Calculated properties

[PBEsol on HSE06 geometries] silicon (Si), interstitial Cr atom next to a substitutional Ge atom, charge +1, spin 5/2, about C2v symmetry, nucleus: Si with 4 Si at 2.35 to 2.42 Å and 1 Cr at 2.74 Å, 2.74 Å from the atom with the most spin: integrated spin magnetization in the atom's Voronoi volume = 0.073 electrons